DFT results

Within HSE06, Ca$_5$SrO$_6$ (C2/m, monoclinic) is found to have a volume per atom of 14.5 Å^3/atom.

Within HSE06, AuAg$_3$K$_4$C$_8$ (Fmmm, orthorhombic) is found to have a volume per atom of 26.2 Å^3/atom.